Relaxed structures from a DFT study of interstitial H near the interface of SiO2 on Si(111)

They can include metastable forms and reference structures, such as a clean host or a free molecule. Learned potentials proposed many of the starting structures, and made any amorphous part.

A periodic cell (H7O85Si182, charge +1), relaxed in r2SCAN:
274
Lattice="11.5491 0 0 0 13.3358 0 -0.2515 0.7446 30.4363" pbc="T T T"
Si 9.532 3.618 0.552
Si 7.611 0.201 0.654
Si 11.429 0.278 0.682
Si 1.949 3.445 0.723
Si 0.03 6.886 0.726
Si 3.745 6.919 0.739
Si 1.85 10.271 0.703
Si 5.616 10.331 0.7
Si 9.586 10.254 0.682
Si 3.773 0.386 0.76
Si 5.667 3.593 0.803
Si 7.61 6.847 0.845
Si 7.638 2.461 1.392
Si 11.451 2.503 1.426
Si 7.591 9.159 1.356
Si 1.843 12.516 1.418
Si 1.89 5.706 1.489
Si 9.605 5.799 1.475
Si 3.75 9.147 1.503
Si 11.494 9.126 1.477
Si 5.666 12.525 1.498
Si 9.538 12.467 1.477
Si 5.654 5.808 1.575
Si 3.812 2.494 1.736
Si 7.641 2.467 3.785
Si 11.467 2.488 3.809
Si 9.582 5.796 3.833
Si 11.476 9.135 3.831
Si 7.615 9.152 3.758
Si 1.844 12.493 3.798
Si 9.544 12.475 3.832
Si 1.868 5.765 3.851
Si 5.68 5.813 3.908
Si 3.773 9.147 3.853
Si 5.687 12.496 3.854
Si 3.787 2.481 4.029
Si 1.82 1.357 4.65
Si 9.551 1.365 4.608
Si 7.637 4.692 4.597
Si 11.483 4.687 4.645
Si 1.849 8.01 4.606
Si 9.534 8.035 4.591
Si 5.707 8.051 4.627
Si 3.756 11.378 4.624
Si 7.615 11.359 4.601
Si 11.475 11.366 4.602
Si 5.737 1.363 4.67
Si 3.774 4.711 4.724
Si 1.831 1.353 7.01
Si 5.725 1.358 7.016
Si 9.551 1.364 6.973
Si 7.638 4.701 6.96
Si 11.483 4.695 6.995
Si 1.854 8.022 6.963
Si 5.71 8.047 6.986
Si 9.544 8.034 6.965
Si 3.767 11.372 6.988
Si 7.627 11.357 6.965
Si 11.472 11.366 6.964
Si 3.779 4.706 7.052
Si 1.837 10.244 7.75
Si 7.639 0.235 7.774
Si 11.454 0.24 7.787
Si 3.776 0.257 7.785
Si 1.845 3.58 7.788
Si 5.724 3.59 7.768
Si 9.55 3.588 7.756
Si 3.78 6.937 7.777
Si 7.624 6.922 7.77
Si 11.475 6.926 7.756
Si 5.699 10.266 7.771
Si 9.551 10.254 7.763
Si 1.852 3.584 10.136
Si 5.733 3.59 10.113
Si 9.553 3.595 10.107
Si -0.06 6.928 10.119
Si 3.783 6.927 10.126
Si 7.626 6.928 10.14
Si 1.833 10.238 10.107
Si 5.706 10.264 10.131
Si 9.556 10.26 10.133
Si 7.632 13.572 10.128
Si 11.452 13.575 10.148
Si 3.78 0.258 10.154
Si -0.089 2.476 10.895
Si 3.801 2.507 10.894
Si 7.647 2.459 10.894
Si 1.863 5.808 10.913
Si 5.694 5.802 10.916
Si 9.565 5.821 10.891
Si -0.088 9.135 10.945
Si 3.768 9.152 10.884
Si 7.633 9.158 10.923
Si 1.839 12.453 10.888
Si 5.707 12.476 10.943
Si 9.527 12.47 10.966
Si -0.081 2.48 13.24
Si 3.818 2.534 13.242
Si 7.665 2.455 13.243
Si 9.584 5.826 13.241
Si 3.765 9.15 13.226
Si 1.833 12.438 13.235
Si 1.878 5.805 13.276
Si 5.69 5.792 13.278
Si -0.098 9.127 13.325
Si 7.64 9.163 13.289
Si 5.707 12.477 13.314
Si 9.504 12.479 13.342
Si 1.887 1.364 13.851
Si 7.664 4.69 13.944
Si 5.717 1.396 14.028
Si -0.055 4.697 14.037
Si 1.867 8.025 14.045
Si 5.695 8.039 13.96
Si 3.764 11.351 14.044
Si 9.573 1.379 14.124
Si 9.512 8.008 14.139
Si 11.431 11.366 14.07
Si 3.77 4.722 14.188
Si 7.593 11.349 14.206
Si 1.929 1.345 16.135
Si 7.694 4.657 16.26
Si 5.695 8.042 16.28
Si 5.713 1.41 16.37
Si -0.02 4.709 16.39
Si 1.889 8.029 16.397
Si 3.735 11.341 16.398
Si 11.379 11.364 16.429
Si 9.607 1.403 16.519
Si 9.473 7.949 16.539
Si 3.774 4.731 16.637
Si 7.557 11.332 16.638
Si 3.797 13.585 17.047
Si 1.758 10.257 17.098
Si 0.071 13.62 17.079
Si 1.819 3.451 17.163
Si 5.8 3.638 17.166
Si 9.612 3.671 17.249
Si 7.449 6.788 17.172
Si -0.036 6.937 17.17
Si 7.605 13.65 17.185
Si 3.851 7.048 17.315
Si 5.561 10.157 17.29
Si 9.508 10.164 17.327
H 3.754 13.627 18.527
O 1.543 2.99 18.747
O 6.914 6.47 18.73
O 1.584 10.231 18.736
O 0.547 13.782 18.667
O 7.416 0.553 18.818
O 6.136 3.867 18.779
O 9.715 3.886 18.896
O 4.107 7.451 18.931
O 5.247 9.855 18.913
O 9.613 9.948 18.989
Si 0.145 6.781 19.492
Si 1.203 1.63 19.557
Si 6.556 5.168 19.658
H 1.145 5.753 19.876
Si 4.528 8.733 19.86
O 10.216 6.276 20.022
O 7.976 11.664 20.058
Si 9.506 4.814 20.218
O 0.681 8.176 20.231
Si 1.605 9.533 20.172
Si 8.039 13.272 20.152
O 2.536 1.081 20.295
Si 8.913 10.387 20.373
O 9.55 13.777 20.36
O 7.914 4.89 20.492
O 3.144 9.215 20.559
O 0.133 1.921 20.73
O 5.296 5.39 20.668
O 7.989 9.244 21.05
O 5.518 8.494 21.153
O 1.072 10.61 21.244
Si 10.649 0.907 21.442
O 7.22 13.732 21.442
O 4.781 1.381 21.54
O 10.153 4.168 21.531
O 9.999 10.771 21.496
Si 3.179 1.466 21.711
H 1.338 7.257 21.888
Si 6.715 9.146 22.033
Si -0.133 11.303 22.04
O -0.129 12.915 21.953
O 2.739 2.96 22.158
Si 5.178 5.552 22.272
Si 6.062 0.926 22.383
O 6.322 10.657 22.573
O 10.015 1.785 22.657
O 6.625 6.156 22.659
O 3.923 6.479 22.744
O 1.267 6.718 22.682
Si 10.441 3.355 22.879
O 2.695 13.77 22.878
O 5.117 4.15 23.08
O 6.647 2.074 23.33
O 0.434 3.405 23.269
O 5.634 13.055 23.379
Si 1.999 3.397 23.542
O 7.089 8.455 23.47
Si 2.534 6.343 23.603
O -0.019 10.878 23.586
Si 5.948 11.574 23.811
Si 7.018 6.92 24.011
Si 6.006 3.314 24.131
O 9.693 4.026 24.129
O 2.461 4.814 24.095
Si 2.289 0.722 24.427
H 8.248 11.702 24.398
O 8.422 6.365 24.619
O 2.367 2.306 24.682
O 0.764 13.611 24.677
O 7.223 4.106 24.8
O 4.85 11.082 24.84
O 2.316 10.885 24.924
O 7.389 11.696 24.854
H 9.886 13.035 24.862
O 5.787 6.64 25.048
O 2.401 7.171 24.999
Si 0.729 10.584 24.977
Si 8.652 4.8 25.057
O 5.053 2.818 25.337
O 0.582 9.036 25.321
O 3.312 13.254 25.393
Si 3.528 11.671 25.615
Si 11.137 13.066 25.64
Si 1.472 7.925 26.08
O 0.046 11.563 26.076
O 9.092 4.692 26.609
Si 5.722 6.259 26.63
Si 7.55 11.979 26.595
O 7.489 13.545 26.838
Si 5.065 3.239 26.903
O 0.349 7.107 26.942
O 8.956 11.287 26.907
O 10.903 13.991 26.923
O 5.776 4.691 27.005
O 7.04 7.003 27.155
O 2.466 8.586 27.186
O 6.323 11.205 27.192
O 3.748 11.418 27.193
O 4.354 6.784 27.272
O 3.599 3.291 27.545
O 5.884 2.116 27.722
O 8.459 2.439 27.745
O 10.916 3.163 27.795
O 10.653 9.354 27.795
O 1.538 1.751 27.907
Si 9.406 3.735 27.878
Si 7.287 1.387 27.97
Si -0.062 1.667 28.038
Si 3.74 8.056 28.032
O 4.882 9.2 28.05
Si 4.996 10.798 28.025
O 9.475 7.042 28.09
Si 10.926 7.755 28.071
Si 9.338 10.235 28.112
O 8.074 9.226 28.209
Si 7.973 7.607 28.289
Si 2.67 2.618 28.675
O 9.19 4.434 29.323
O 7.338 0.736 29.435
O 11.045 1.072 29.469
O 0.031 7.584 29.526
O 3.352 7.656 29.529
O 9.46 11.098 29.458
O 5.132 11.363 29.509
O 3.506 1.563 29.589
O 1.974 3.8 29.558
H 1.614 10.967 29.645
O 7.273 7.228 29.672
H 5.258 4.357 29.756

A periodic cell (H7O85Si182, net moment 1 μB), relaxed in r2SCAN:
274
Lattice="11.5491 0 0 0 13.3358 0 -0.2515 0.7446 30.4363" pbc="T T T"
Si 7.569 0.22 0.613
Si 9.527 3.627 0.588
Si 11.447 0.28 0.71
Si 1.951 3.466 0.745
Si 1.842 10.286 0.733
Si 5.602 10.34 0.715
Si 9.588 10.279 0.703
Si 3.777 0.404 0.785
Si 5.655 3.614 0.836
Si 0.04 6.91 0.793
Si 3.755 6.938 0.777
Si 7.6 6.855 0.887
Si 7.624 2.469 1.4
Si 11.452 2.513 1.438
Si 7.585 9.176 1.362
Si 1.899 5.721 1.529
Si 9.604 5.813 1.502
Si 3.741 9.163 1.536
Si 11.486 9.152 1.521
Si 1.851 12.529 1.453
Si 5.66 12.533 1.516
Si 9.513 12.502 1.458
Si 5.647 5.821 1.625
Si 3.804 2.509 1.767
Si 7.622 2.48 3.793
Si 11.454 2.503 3.821
Si 7.6 9.17 3.767
Si 1.836 12.509 3.825
Si 9.52 12.502 3.822
Si 1.86 5.781 3.885
Si 9.57 5.813 3.858
Si 3.755 9.162 3.881
Si 11.46 9.155 3.866
Si 5.671 12.511 3.869
Si 5.668 5.83 3.951
Si 3.77 2.498 4.056
Si 9.534 1.384 4.614
Si 7.626 4.703 4.613
Si 1.833 8.025 4.631
Si 5.694 8.073 4.648
Si 9.516 8.052 4.607
Si 3.744 11.393 4.644
Si 7.601 11.378 4.606
Si 11.452 11.394 4.605
Si 1.804 1.373 4.668
Si 5.721 1.377 4.682
Si 11.471 4.7 4.663
Si 3.762 4.724 4.755
Si 1.807 1.371 7.024
Si 5.701 1.373 7.025
Si 9.526 1.385 6.979
Si 7.618 4.714 6.974
Si 11.46 4.708 7.012
Si 1.829 8.036 6.984
Si 5.689 8.069 7.005
Si 9.52 8.05 6.977
Si 3.746 11.389 7.003
Si 7.605 11.378 6.97
Si 11.446 11.39 6.965
Si 3.757 4.721 7.078
Si 1.81 10.263 7.747
Si 3.752 0.274 7.79
Si 7.616 0.254 7.777
Si 11.428 0.26 7.787
Si 1.824 3.594 7.805
Si 5.705 3.602 7.775
Si 9.527 3.603 7.771
Si 7.602 6.935 7.776
Si 11.449 6.938 7.766
Si 3.76 6.953 7.789
Si 5.68 10.29 7.781
Si 9.528 10.274 7.758
Si 7.603 0.257 10.129
Si 11.421 0.258 10.142
Si 5.71 3.6 10.115
Si 9.525 3.61 10.123
Si 3.758 6.939 10.133
Si 7.601 6.938 10.141
Si 11.458 6.938 10.126
Si 1.804 10.255 10.098
Si 5.682 10.29 10.139
Si 9.53 10.28 10.121
Si 3.749 0.274 10.155
Si 1.827 3.596 10.151
Si 3.782 2.516 10.896
Si 7.62 2.474 10.905
Si 11.433 2.489 10.898
Si 1.835 5.82 10.912
Si 5.672 5.808 10.909
Si 9.535 5.836 10.905
Si 3.742 9.168 10.867
Si 7.613 9.172 10.901
Si 11.433 9.15 10.924
Si 1.804 12.469 10.873
Si 5.678 12.505 10.946
Si 9.5 12.487 10.95
Si 3.799 2.539 13.244
Si 11.435 2.49 13.241
Si 3.734 9.167 13.202
Si 1.782 12.455 13.215
Si 7.63 2.47 13.258
Si 1.84 5.817 13.272
Si 5.663 5.793 13.267
Si 9.545 5.842 13.259
Si 11.416 9.147 13.294
Si 7.616 9.175 13.257
Si 5.666 12.515 13.317
Si 9.467 12.499 13.321
Si 1.861 1.377 13.831
Si 5.672 8.047 13.902
Si -0.09 4.704 14.031
Si 7.629 4.699 13.97
Si 1.829 8.047 14.007
Si 3.718 11.372 13.995
Si 5.695 1.426 14.086
Si 9.539 1.39 14.122
Si 9.49 8.037 14.126
Si 7.556 11.361 14.149
Si 11.384 11.376 14.05
Si 3.74 4.726 14.161
Si 1.898 1.35 16.112
Si 5.672 8.04 16.208
Si 7.662 4.68 16.299
Si 3.67 11.37 16.333
Si -0.064 4.705 16.383
Si 1.842 8.058 16.351
Si 11.309 11.372 16.409
Si 9.563 1.404 16.517
Si 5.697 1.457 16.457
Si 9.464 8 16.528
Si 3.727 4.727 16.596
Si 7.5 11.337 16.554
Si 0.031 13.622 17.033
Si 3.765 13.597 17.039
Si 1.777 3.448 17.144
Si 7.461 6.85 17.132
Si -0.064 6.937 17.138
Si 1.698 10.285 17.065
Si 5.756 3.719 17.247
Si 3.803 7.039 17.19
Si 5.498 10.174 17.161
Si 7.582 13.616 17.197
Si 9.577 3.666 17.268
Si 9.421 10.208 17.346
H 3.684 13.574 18.517
O 0.51 13.764 18.62
O 1.51 2.981 18.734
O 7.006 6.621 18.736
O 1.501 10.282 18.705
O 4.066 7.416 18.813
O 5.153 9.882 18.782
O 7.452 13.681 18.846
O 9.678 3.849 18.929
O 6.014 4.095 18.872
O 9.404 10.067 19.022
Si 0.168 6.776 19.447
Si 1.163 1.604 19.512
Si 6.616 5.361 19.686
Si 4.44 8.738 19.682
H 1.232 5.805 19.827
O 10.296 6.214 20.055
Si 1.549 9.542 20.119
Si 9.53 4.788 20.246
O 0.623 8.195 20.172
O 2.473 1.032 20.256
Si 8.046 13.245 20.258
O 3.089 9.181 20.443
O 9.602 13.629 20.371
O 7.948 5 20.526
Si 8.837 10.355 20.503
O 7.846 11.643 20.481
O 0.098 1.872 20.692
O 5.523 5.798 20.824
O 5.447 8.48 20.936
O 8.001 9.084 21.131
O 4.76 0.963 21.343
O 1.087 10.575 21.254
O 7.348 0.755 21.426
Si 10.686 0.813 21.444
O 10.03 10.631 21.537
Si 3.221 1.309 21.639
O 10.083 4.116 21.591
H 1.536 7.186 21.803
Si 6.629 8.85 21.925
O -0.099 12.832 21.97
O 3.055 2.857 22.131
Si -0.123 11.223 22.079
Si 6.022 0.755 22.311
Si 5.413 6.02 22.397
O 10.13 1.714 22.681
O 1.409 6.885 22.707
O 6.642 7.282 22.812
O 2.657 13.714 22.848
Si 10.594 3.272 22.853
O 4.058 6.701 22.919
O 0.632 3.416 22.98
O 6.333 10.038 22.951
O 5.89 12.661 23.033
O 5.841 4.662 23.135
O 6.084 1.989 23.335
Si 2.168 3.356 23.407
Si 2.614 6.378 23.642
O 0.027 10.801 23.617
O 2.657 4.793 23.887
Si 6.152 11.348 23.912
Si 6.077 3.38 24.122
O 10.01 3.86 24.237
Si 2.298 0.701 24.404
Si 7.297 7.06 24.415
O 8.466 5.972 24.453
O 2.388 2.299 24.611
O 7.849 8.538 24.705
O 0.786 13.599 24.697
O 7.501 3.564 24.848
O 4.866 11.079 24.826
O 7.422 11.63 24.878
H 9.906 13.036 24.905
Si 0.774 10.565 25.018
O 2.351 10.886 24.96
Si 8.802 4.488 25.071
O 5.945 6.54 25.136
O 2.366 7.021 25.104
H 8.724 8.655 25.081
O 4.946 3.29 25.265
O 3.364 13.267 25.349
O 0.64 9.008 25.369
Si 3.589 11.681 25.604
Si 11.153 13.05 25.664
O 0.082 11.549 26.101
Si 1.493 7.888 26.152
Si 7.607 11.917 26.469
O 9.155 4.619 26.636
Si 5.84 6.237 26.755
O 7.624 13.49 26.821
Si 5.116 3.317 26.883
O 9.004 11.225 26.906
O 0.363 7.098 27.02
O 10.985 13.986 26.953
O 5.963 4.686 27.154
O 7.165 7.033 27.177
O 2.528 8.54 27.212
O 3.806 11.453 27.189
O 4.458 6.777 27.33
O 6.411 11.239 27.284
O 5.921 2.038 27.422
O 3.689 3.364 27.606
O 8.468 2.41 27.826
O 10.679 9.348 27.839
Si 7.295 1.328 27.89
O 1.608 1.812 27.896
O 10.943 3.139 27.875
Si 9.429 3.689 27.946
O 4.934 9.22 28.034
Si 5.054 10.83 28.025
Si 0.014 1.655 28.067
Si 3.815 8.063 28.067
O 9.522 7.034 28.199
Si 10.963 7.768 28.157
Si 9.37 10.26 28.15
O 8.127 9.228 28.334
Si 8.029 7.62 28.388
Si 2.724 2.667 28.701
O 7.184 0.772 29.399
O 9.194 4.442 29.355
O 11.158 1.034 29.494
O 9.516 11.134 29.486
O 5.087 11.354 29.534
O 3.543 1.602 29.615
O 2.005 3.84 29.577
O 0.092 7.617 29.597
O 3.42 7.67 29.561
O 7.244 7.201 29.71
H 1.595 10.982 29.676
H 5.232 4.391 29.79

A periodic cell (H7O85Si182, net moment 1 μB), relaxed in r2SCAN:
274
Lattice="11.5491 0 0 0 13.3358 0 -0.2515 0.7446 30.4363" pbc="T T T"
Si 7.609 0.196 0.637
Si 9.535 3.621 0.552
Si 11.434 0.279 0.68
Si 1.951 3.447 0.727
Si 0.026 6.894 0.722
Si 3.748 6.928 0.727
Si 1.849 10.271 0.705
Si 5.603 10.33 0.679
Si 9.583 10.258 0.659
Si 3.776 0.385 0.767
Si 5.668 3.594 0.803
Si 7.61 6.848 0.835
Si 7.586 9.163 1.335
Si 7.64 2.457 1.382
Si 11.453 2.504 1.427
Si 1.845 12.516 1.421
Si 1.891 5.713 1.477
Si 9.604 5.803 1.473
Si 3.748 9.149 1.508
Si 11.487 9.132 1.474
Si 5.669 12.52 1.494
Si 9.538 12.468 1.467
Si 5.653 5.811 1.569
Si 3.814 2.495 1.739
Si 7.614 9.154 3.74
Si 7.642 2.466 3.775
Si 11.468 2.489 3.807
Si 1.87 5.769 3.841
Si 9.583 5.798 3.83
Si 11.475 9.137 3.827
Si 1.845 12.493 3.798
Si 5.688 12.494 3.849
Si 9.545 12.475 3.822
Si 5.681 5.815 3.901
Si 3.771 9.147 3.854
Si 3.789 2.482 4.03
Si 1.821 1.358 4.65
Si 9.551 1.364 4.602
Si 7.637 4.692 4.591
Si 11.485 4.69 4.64
Si 1.847 8.011 4.604
Si 9.531 8.037 4.585
Si 5.709 8.053 4.621
Si 3.757 11.378 4.624
Si 7.617 11.358 4.594
Si 11.474 11.367 4.6
Si 5.739 1.362 4.667
Si 3.775 4.714 4.72
Si 1.832 1.354 7.009
Si 5.727 1.357 7.012
Si 9.552 1.364 6.967
Si 3.78 4.707 7.047
Si 7.639 4.7 6.954
Si 11.485 4.697 6.99
Si 1.854 8.022 6.96
Si 5.712 8.048 6.98
Si 9.544 8.035 6.96
Si 3.769 11.372 6.986
Si 7.629 11.356 6.959
Si 11.473 11.366 6.961
Si 1.837 10.244 7.748
Si 7.642 0.234 7.77
Si 11.455 0.24 7.784
Si 3.778 0.258 7.783
Si 1.847 3.582 7.788
Si 5.725 3.59 7.764
Si 9.551 3.587 7.751
Si 3.781 6.937 7.774
Si 7.625 6.922 7.766
Si 11.475 6.927 7.755
Si 5.701 10.266 7.769
Si 9.552 10.254 7.762
Si 1.854 3.586 10.135
Si 5.735 3.589 10.11
Si 9.555 3.593 10.101
Si -0.058 6.928 10.117
Si 3.785 6.927 10.122
Si 7.628 6.926 10.135
Si 1.834 10.237 10.104
Si 5.707 10.263 10.128
Si 9.558 10.259 10.132
Si 7.636 13.571 10.123
Si 11.454 13.574 10.144
Si 3.781 0.258 10.152
Si -0.087 2.475 10.892
Si 3.802 2.507 10.893
Si 7.65 2.458 10.891
Si 1.865 5.81 10.915
Si 5.696 5.8 10.915
Si 9.566 5.82 10.886
Si -0.085 9.134 10.947
Si 3.769 9.15 10.883
Si 7.635 9.157 10.92
Si 1.84 12.452 10.887
Si 5.71 12.476 10.938
Si 9.53 12.469 10.966
Si -0.078 2.477 13.236
Si 3.82 2.533 13.241
Si 7.668 2.454 13.24
Si 9.587 5.824 13.234
Si 3.767 9.147 13.225
Si 1.835 12.436 13.234
Si 1.882 5.809 13.279
Si 5.693 5.789 13.277
Si -0.095 9.125 13.327
Si 7.642 9.161 13.285
Si 5.711 12.478 13.306
Si 9.507 12.477 13.343
Si 1.889 1.362 13.852
Si 7.668 4.688 13.942
Si 5.72 1.395 14.027
Si -0.051 4.695 14.03
Si 5.698 8.037 13.958
Si 3.77 11.351 14.034
Si 9.575 1.378 14.126
Si 1.87 8.028 14.061
Si 9.514 8.005 14.134
Si -0.116 11.363 14.077
Si 3.773 4.72 14.19
Si 7.593 11.347 14.201
Si 1.931 1.34 16.136
Si 7.699 4.653 16.256
Si 5.694 8.037 16.276
Si 5.718 1.406 16.37
Si -0.017 4.708 16.379
Si 1.885 8.032 16.417
Si 3.742 11.338 16.383
Si 11.378 11.356 16.436
Si 9.608 1.402 16.521
Si 9.479 7.939 16.53
Si 3.776 4.726 16.64
Si 7.552 11.326 16.629
Si 3.801 13.579 17.042
Si 1.769 10.27 17.111
Si 0.07 13.616 17.079
Si 1.816 3.447 17.161
Si 5.806 3.634 17.164
Si 9.62 3.673 17.25
Si 7.451 6.785 17.166
Si -0.038 6.924 17.178
Si 7.609 13.641 17.186
Si 3.854 7.043 17.32
Si 5.558 10.149 17.291
Si 9.496 10.153 17.319
H 3.756 13.614 18.522
O 1.522 2.995 18.74
O 6.92 6.464 18.722
O 1.653 10.309 18.745
O 0.544 13.785 18.662
O 7.42 0.54 18.811
O 6.155 3.864 18.772
O 9.738 3.905 18.89
O 4.136 7.433 18.925
O 5.24 9.844 18.905
O 9.569 9.925 18.967
Si 0.163 6.825 19.508
Si 1.196 1.633 19.56
Si 6.568 5.165 19.658
H 1.2 5.838 19.887
Si 4.535 8.718 19.87
O 10.244 6.285 20.046
O 0.595 8.287 20.124
O 7.984 11.663 20.057
Si 9.527 4.825 20.221
Si 1.613 9.56 20.168
Si 8.031 13.27 20.163
O 2.54 1.095 20.276
Si 8.908 10.376 20.373
O 9.541 13.789 20.357
O 7.933 4.897 20.481
O 3.139 9.182 20.543
O 0.126 1.917 20.731
O 5.309 5.37 20.668
O 5.534 8.481 21.146
O 7.99 9.239 21.058
O 1.115 10.646 21.247
Si 10.639 0.902 21.448
O 10.046 10.742 21.439
O 7.2 13.753 21.426
O 4.776 1.393 21.541
O 10.161 4.175 21.538
Si 3.178 1.467 21.704
Si -0.121 11.301 22.034
O -0.14 12.913 21.952
O 2.728 2.964 22.143
Si 6.711 9.166 22.051
Si 5.189 5.516 22.276
Si 6.034 0.874 22.4
O 1.386 6.791 22.57
O 6.305 10.641 22.586
O 10.013 1.79 22.658
O 6.637 6.107 22.668
O 3.937 6.447 22.749
Si 10.444 3.351 22.884
H 0.573 7.17 22.919
H 10.287 7.988 22.94
O 2.661 13.775 22.854
O 5.12 4.109 23.073
O 0.436 3.418 23.27
O 5.563 12.993 23.324
O 6.622 2.016 23.363
Si 2.004 3.388 23.537
O 7.096 8.419 23.459
Si 2.55 6.341 23.604
O -0.014 10.852 23.569
Si 6.036 11.568 23.88
Si 7.017 6.9 24.008
Si 6 3.275 24.136
O 9.701 4.029 24.133
O 2.463 4.81 24.087
Si 2.28 0.704 24.416
O 8.418 6.341 24.63
O 2.37 2.294 24.67
O 0.755 13.61 24.674
O 7.224 4.069 24.798
O 4.821 11.034 24.796
O 7.337 11.743 24.844
O 2.296 10.87 24.937
H 9.865 13.072 24.858
O 5.785 6.615 25.046
O 2.372 7.165 24.996
Si 0.712 10.587 24.975
Si 8.642 4.776 25.064
O 0.565 9.027 25.31
O 5.038 2.831 25.355
O 3.31 13.236 25.365
Si 3.546 11.647 25.579
Si 11.107 13.068 25.625
Si 1.469 7.94 26.089
O 0.023 11.564 26.064
Si 7.543 11.975 26.437
O 9.082 4.668 26.616
Si 5.726 6.26 26.632
O 7.523 13.544 26.82
Si 5.087 3.24 26.919
O 8.944 11.294 26.885
O 10.925 13.989 26.928
O 5.795 4.697 27.025
O 0.349 7.121 26.954
O 7.036 7.023 27.15
O 2.474 8.597 27.18
O 3.759 11.42 27.17
O 4.356 6.789 27.271
O 6.367 11.255 27.251
O 3.624 3.306 27.574
O 5.91 2.116 27.726
O 8.477 2.42 27.8
O 10.928 3.166 27.803
O 10.634 9.368 27.789
Si 7.304 1.345 27.948
O 1.553 1.764 27.908
Si 9.412 3.72 27.889
Si -0.047 1.666 28.031
Si 3.76 8.079 28.017
O 4.905 9.213 28.029
Si 5.023 10.822 27.994
O 9.469 7.047 28.084
Si 10.91 7.779 28.067
Si 9.313 10.27 28.08
O 8.07 9.235 28.244
Si 7.97 7.622 28.286
Si 2.681 2.624 28.681
O 9.209 4.444 29.328
O 9.472 11.108 29.449
O 7.324 14.05 29.434
O 11.07 1.077 29.473
O 0.017 7.602 29.526
O 3.366 7.682 29.521
O 5.072 11.353 29.509
O 3.509 1.566 29.602
O 1.981 3.804 29.568
H 1.615 10.969 29.649
O 7.274 7.212 29.669
H 5.251 4.358 29.758
